Calculated properties

Task: estimate the RPBE result for Ga on Ti's site in TiSi2 (Fddd) (with a the shortest axis and c the longest) (remark: not checked against measurements).
Answer: defect formation energy relative to the lowest-energy Ga site at the Ti-rich limit where a native defect becomes spontaneous 3.98 eV, defect formation energy relative to the lowest-energy Ga site at the Si-rich limit where a native defect becomes spontaneous 0.00 eV and relative formation energy of Ga (most stable site = 0) at chemical potentials midway between the two limits 1.46 eV